Calculated properties

* amorphous InGaZnO4, one H2O molecule: r2SCAN on r2SCAN+rVV10 geometries (remark: not checked against measurements; a learned potential made the glass; for the intact gas, which may also react with the glass) incorporation energy at the lowest-energy site (relative to the isolated gas species, negative if bound, median of 5 supercells) -0.56 eV
* pseudomorphic Rh on Nb(110): RPBE (remark: the same calculation in r2SCAN+rVV10 missed its lab check on wetting) film growth energy per atom for ML 1 with unstrained bulk metal as the reference (negative sign = wetting) -0.62 eV, ΔE per atom for adding monolayer 2 from unstrained bulk metal 0.64 eV, ΔE per atom for adding monolayer 3 from unstrained bulk metal 0.21 eV, change in surface energy on adding the first monolayer, relative to the bulk metal -1.27 J m⁻², cohesive energy per atom of the first monolayer on the substrate, including film–substrate bonding, vs. free atoms (positive = bound) 5.61 eV, subsurface burial energy of the first monolayer, per atom (negative if burial is favored) 0.30 eV
* product complex for the gas-phase ligand-exchange reaction NbCl$_{5}$ + Al(C$_{2}$H$_{5}$)$_{3}$ → Nb(C$_{2}$H$_{5}$)Cl$_{4}$ + Al(C$_{2}$H$_{5}$)$_{2}$Cl, singlet: r2SCAN-D4//ωB97X-D3(BJ) (remark: not checked against measurements) enthalpy minus the summed enthalpies of the isolated reactants, all at 298 K -127.5 kJ mol⁻¹
* free pair of neutral antimony and xenon atoms, lowest electronic state found, relative to the separate atoms: scalar-relativistic ωB97M-V (remark: not checked against measurements) two-body interaction energy at 0.8 Å separation 792.4 eV, two-body interaction energy at 0.9 Å separation 507.5 eV, two-body interaction energy at 1 Å separation 328.0 eV, two-body interaction energy at 1.1 Å separation 217.0 eV, two-body interaction energy at 1.2 Å separation 147.6 eV, two-body interaction energy at 1.3 Å separation 102.7 eV
* clean molybdenum (110) surface, MoO2Cl2 adsorbed on a full inhibitor layer of thiophene (bound by thiophene → C4H4S*; 2.6 per nm²), less one molecule per cell,, 1.54 nm² cell, gas at 10 Pa: transition-state theory on r2SCAN+rVV10 (remark: not checked against measurements; with estimated vibrations) log10 θ$_{eq}$ of the intact molecule at 400 °C, neglecting reactions 0.0
* Si–O bond cleavage in SiF$_{3}$-OSi(OH)F$_{2}$ (a cluster model of SiO$_{2}$) by HF in aqueous solution, 3 further explicit waters, etchant at 1 mol/L, associative path: ωB97M-V/C-PCM//B3LYP-D4 (remark: this method missed its lab check; the change with temperature is unreliable) lg(k/s⁻¹) per bond from Eyring theory at 80 °C and c(etchant) = 1 mol/L 6.9
* threefold-coordinated C atom (Si_3≡C•) near the interface of SiO$_{2}$ on polar 4H-SiC faces, 0.8 Å into the 4H-SiC from interface 2, the C face, (000-1), of 4H-SiC against SiO2, total charge 0, reaction: C• + H2 → C-H + H: r2SCAN+rVV10 (remark: one path at one site in one model; the H2 is bound to the site; the released atom ends up bonded, not free; the start is hardly a minimum; the same calculation in HSE06 missed its lab check) forward activation energy 0.00 eV, E$_{FS}$ − E$_{IS}$ -0.90 eV
* amorphous indium-gallium oxide (3:1 In:Ga), O atom (bonded to 3 In; 3.33 Å from the defect) at an O vacancy holding one H (charge +1; as H on metal; the missing O was bonded to 3 In and 1 Ga; nearest metals Ga at 1.7 Å, In at 2.2 Å, In at 2.5 Å, Ga at 3.3 Å and In at 3.4 Å): LAK on r2SCAN geometries (remark: such values missed their lab check; a learned potential made the glass) ¹⁷O quadrupolar coupling constant C_Q 3.81 MHz
* adsorbate-free Ru(0001), C atom (in C2H6N; bonded to 3 H and N; one of 2 alike) of reacted Sn(NMe2)4 (split into C6H18N3Sn (on Ru) and C2H6N (on Ru)), coverage 0.99 per nm²: r2SCAN on r2SCAN+rVV10 geometries (remark: other products may be lower) C Bader charge (ground state) 0.34 e, final-state partial charge on C from Bader analysis, including the charge of the core hole -0.78 e, Bader electrons gained by the adsorbate upon core-hole creation (overestimates the charge transfer) 0.64, range (max − min) of C 1s shifts over like atoms in the initial-state approximation 0.18 eV
* the aqueous cleavage of the Si-O bond of Si(OPO(OH)2)(OSiH3)2-OSiH3 (a cluster model of SiO2) by HF with H3O⁺, 3 further explicit waters, etchant at 1 mol/L, its parts already together, associative path: ωB97M-V/C-PCM//B3LYP-D4 (remark: this method missed its lab check) ΔG(separated reactants → product complex) at 25 °C 0.5 kJ mol⁻¹
* gaseous triethylarsine (AsEt3), As atom (bonded to 3 C), isolated molecule: r2SCAN ΔSCF on r2SCAN+rVV10 geometries (remark: its lab check passed, but lacked some of these elements) ΔBE(As 3d5/2) vs. gas-phase AsH$_{3}$ (reference As bonded to 3 H) -1.72 eV, As 3d5/2 BE shift, initial-state part (reference: As bonded to 3 H in gas-phase AsH$_{3}$) -0.75 eV, final-state term of ΔBE(As 3d5/2) vs. gas-phase AsH$_{3}$ (reference As bonded to 3 H) -0.97 eV
* GaN, arsenic replacing gallium ($\mathrm{As_{Ga}}$), charge +2, atom: Ga with 4 N at 1.92 to 2.04 Å, 3.2 Å from the defect: r2SCAN ΔSCF (remark: such values missed their lab check, which had only other elements) change in gallium 2p binding energy from its perfect-crystal value 0.96 eV, initial-state component of the gallium 2p XPS chemical shift, referenced to the defect-free host 0.96 eV, final-state term of the Ga 2p CLS (referenced to the defect-free bulk) 0.00 eV
* a single Cu adatom at an A step (with a square microfacet) of Cu(111): r2SCAN+rVV10 (remark: this method missed its lab check on barriers) E$_{d}$ on the upper terrace (hop mechanism) 0.065 eV, diffusion barrier for hopping along the lower step edge 0.348 eV, downhill hopping barrier across the step, from the upper edge 0.638 eV, ESB for a descending hop (descent transition state relative to terrace transition state) 0.576 eV, exchange barrier for interlayer transport down the step, measured from the upper-edge site 0.431 eV, Schwoebel barrier for exchange at the step edge (descent saddle less terrace saddle) 0.369 eV
* AlRu (Pm$\bar{3}$m, #221), freestanding nanowire (growth direction [111], diameter 1.33 nm), 54 atoms per repeat, as Al27Ru27, 300 K, current along the wire: r2SCAN meta-GGA (remark: not checked against measurements; magnetic here, unlike the bulk, perhaps spuriously; functionals differ widely on its moments; the k-mesh may miscount a channel) Sharvin conductance at a Fermi-level offset of -0.2 eV 8.42 G₀, Sharvin conductance at a Fermi-level offset of -0.1 eV 10.6 G₀, Sharvin conductance at a Fermi-level offset of +0.1 eV 8.45 G₀, Sharvin conductance at a Fermi-level offset of +0.2 eV 9.72 G₀
* an adatom of Co on free-standing monolayer 2H-WS2: rev-vdW-DF2 thermodynamically stable charge state with the Fermi level at mid-gap 0.00 e
* gaseous Ru(CO)3(PH3), name: tricarbonyl(phosphine)ruthenium: ωB97X-D3(BJ) Hirshfeld atomic charge of Ru 0.10 e, minimum Hirshfeld fragment charge of one carbonyl ligand -0.13 e, Hirshfeld charge of the most positive CO ligand -0.05 e, Hirshfeld partial charge on the phosphine ligand 0.21 e
* GaN(0001)–Al$_{2}$O$_{3}$ interface structure, O atom (bonded to 3 Al at 1.77 to 1.91 Å; 2.4 Å from the defect's centre; 2.8 Å into the amorphous Al2O3 from the interface at the Ga face (0001) of GaN) at an O vacancy (charge 0; 0.8 Å into the amorphous Al2O3 from the interface at the Ga face (0001) of GaN) in a stack: PBEsol ΔSCF on HSE06 geometries (remark: atoms' shifts narrowly missed their lab check; one small model of the interface; the glass has partly ordered) ΔBE (O 1s, same atom, with defect minus without) 0.10 eV, O 1s chemical shift due to initial-state effects, relative to the same atom in the defect-free system 0.33 eV, final-state term of ΔE$_{B}$(O 1s) relative to the same atom in the defect-free model -0.23 eV
* hydroxyl-covered (0001) face of alpha-Al$_{2}$O$_{3}$ with 15.3 bridged OH groups/nm², band of the O-H stretch of OH bonded to two Al (the higher in wavenumber of 2 such; 2 modes per cell) at the reacting site before the step O-H* + MoOCl4 → O-MoOCl3* + HCl, 1.4 nm² cell: rev-vdW-DF2 mean internuclear distance r of the bonds taking part in the stretch 0.968 Å
* HfO$_{2}$:Pb (Pca2₁, 3.12% cation-site substitution, 1.56% of O sites vacant for charge balance), stress-free, one quasi-random Hf31PbO63 cell: HSE06 hybrid DFT (remark: not checked against measurements) bulk modulus (Voigt–Reuss–Hill average) 205 GPa, shear modulus (Voigt–Reuss–Hill average) 111 GPa
* free pair of neutral helium and copper atoms, lowest electronic state found, relative to the separate atoms: scalar-relativistic CCSD(T) (remark: not checked against measurements) two-body interaction energy at 0.05 Å separation 11415.8 eV, two-body interaction energy at 0.07 Å separation 7174.2 eV, two-body interaction energy at 0.1 Å separation 4215.9 eV, two-body interaction energy at 0.125 Å separation 2954.6 eV, two-body interaction energy at 0.15 Å separation 2168.6 eV, two-body interaction energy at 0.2 Å separation 1258.6 eV
* gas-phase reaction Al(CH3CH2CH2CH2)(CH3)2 → Al(CH3CH2CH2CH2)(CH3) + CH3: a collision-limit estimate on ωB97M-V//PBE0-D3(BJ) with Lindemann falloff (remark: not checked against measurements) log k upper limit (base 10, k in s⁻¹) at 300 °C and 100 Pa N$_{2}$ -14.6
* hexagonal La$_{2}$O$_{3}$, manganese replacing lanthanum ($\mathrm{Mn_{La}}$), net spin 2 μB at charge +2 and 3 μB at charge +1: HSE06 hybrid DFT (remark: one charge is never the lowest (negative U)) ΔQ in the one-dimensional configuration coordinate diagram (+2/+1) 3.19 amu^½ Å, largest atomic displacement between the +2 and +1 charge states 0.26 Å
* gaseous Ge(acac), name: (acetylacetonato)germanium: ωB97M-V//ωB97X-D3(BJ) (remark: not checked against measurements; a ground state's spin is unsure) AEA 0.60 eV
* anatase TiO2 with 2 Y for Ti and 2 interstitial H in 8 formula units, lowest arrangement found, stress-free, space group P1, the ideal anatase cell's axes a ≤ b, single domain at 0 K and fixed strain: r2SCAN+rVV10 with PBEsol's Born charges and ε∞ (remark: this method missed its lab check; the anatase cell is partly reconstructed) lowest principal static dielectric constant 24.0, principal static dielectric constant ε$_{2}$ (ε$_{1}$ ≤ ε$_{2}$ ≤ ε$_{3}$) 30.9, largest principal component of the total (electronic + ionic) static dielectric tensor 55.8
* amorphous InGaZnO_x (In/Ga/Zn molar ratio 3/1/2), O atom (bonded to 1 In, 1 Ga and 1 Zn; 3.30 Å from the defect) at an O vacancy holding one H (charge +1; as H on metal; the missing O was bonded to 3 In; nearest metals In at 2.0 Å, In at 2.3 Å, In at 2.5 Å, Zn at 3.6 Å and In at 3.7 Å): LAK on r2SCAN geometries (remark: such values missed their lab check; a learned potential made the glass) ¹⁷O quadrupolar coupling constant C_Q 4.38 MHz
* an isolated pair of neutral O and S atoms, lowest electronic state found, classical scattering by the repulsive part of the potential, by centre-of-mass energy: scalar-relativistic ωB97M-V (remark: not checked against measurements) transport cross section at 100 eV 1.99 Å², transport cross section at 300 eV 1.17 Å², transport cross section at 1000 eV 0.483 Å², transport cross section at 3000 eV 0.192 Å²
* OH-terminated amorphous SiO$_{2}$ (4.1 OH nm⁻²), tricarbonyl(1,3-cyclohexadiene)ruthenium adsorbed on a full inhibitor layer of (dimethylamino)trimethylsilane (bound by SiMe3(NMe2) + H* → SiC3H9* + C2H7N; 2.8 per nm²), less one molecule per cell,, 1.45 nm² cell, gas at 10 Pa: transition-state theory on ωB97M-V//r2SCAN+rVV10 (remark: not checked against measurements; one patch of a glass that a learned potential made; the slab has a lower form; with estimated vibrations) log10 θ$_{eq}$ of the intact molecule at 250 °C, neglecting reactions -7.7
* a shorted capacitor of tetragonal (P4mm) KNbO3 (001) between IrO2-ended SrIrO3(001) electrodes, 17 cation planes thick, ending in KO, cubic perovskite SrIrO3 strained to fit the film, abrupt single-domain model, at the interface that the polarization points toward: r2SCAN+rVV10 (remark: not checked against measurements) 2D density of K(film)···Ir(electrode) close contacts 25.4 per nm², shortest K(film)–Ir(electrode) distance 3.36 Å, average K–Ir contact length (K in the film, Ir in the electrode) 3.36 Å, 2D density of K(film)···Sr(electrode) close contacts 6.3 per nm², shortest K(film)–Sr(electrode) distance 3.83 Å, average K–Sr contact length (K in the film, Sr in the electrode) 3.83 Å
* 4H-SiC (P63mc), F on C's site, 4H polytype, charge +2, spin 1/2, on the quasi-cubic site of C, about Cs symmetry, nucleus: Si with 4 C at 1.87 to 1.91 Å, 2.88 Å from the atom with the most spin, mean of 2 alike: HSE06 hybrid DFT (remark: this charge is never the stable one; rough, as it's sensitive to the k-mesh; the isotropic part lacks core polarization) ²⁹Si HFC A$_{xx}$ (principal value of smallest magnitude) -27.6 MHz, intermediate-magnitude principal value of the ²⁹Si hyperfine tensor -28.5 MHz, ²⁹Si principal hyperfine coupling constant of largest magnitude -31.9 MHz
* hydroxylated m-ZrO$_{2}$($\bar{1}$11), bridging OH coverage 4.5 nm⁻², tetrakis(ethylmethylamido)hafnium adsorbed, 1.33 nm² cell: rev-vdW-DF2//r2SCAN+rVV10 (remark: not checked against measurements; includes a rearrangement of the surface) adsorption energy for molecular (undissociated) adsorption, negative if favourable -1.75 eV
* SiO$_{2}$ layer on the (001) surface of silicon, Si atom (bonded to 3 O at 1.63 to 1.64 Å and 1 Si at 2.42 Å; 1.4 Å from the defect's centre; 3.9 Å into the amorphous SiO2 from the interface) at an O vacancy (charge 0; 3.1 Å into the amorphous SiO2 from the interface) in a stack: HSE06 hybrid DFT (remark: one small model of the interface) silicon partial atomic charge (IAO scheme, ground state) 1.39 e
* amorphous In-Ga oxide (In:Ga = 1:1), In atom (with a share of the trapped electrons; neighbours O at 2.14, 2.20, 2.31, 2.52 and 2.54 Å; nearest metal In at 3.04 Å; 2.67 Å from the defect) at interstitial H (charge -1; as a hydroxyl; nearest metals In at 2.4 Å, Ga at 2.5 Å, In at 2.5 Å, In at 2.7 Å and Ga at 3.0 Å): r2SCAN meta-GGA (remark: such values missed their lab check, which had only other elements; a learned potential made the glass; metals trap two of the electrons, and in HSE06 such forms are almost never as stable as charge +1; includes a lasting rearrangement of the glass; the sign means little, as η is near 1) quadrupole coupling constant C_Q of ¹¹⁵In 289 MHz, electric field gradient asymmetry parameter 1